{"compound": "Mg3O2(TeO3)", "space_group": "P21", "method": "r2SCAN+rVV10", "total magnetic moment per atom [μB per atom]": 0.00}
{"compound": "Rh4Ga2FeMnO12", "space_group": "P-6m2", "method": "DFT-HSE06", "total magnetic moment per atom [μB per atom]": 0.00}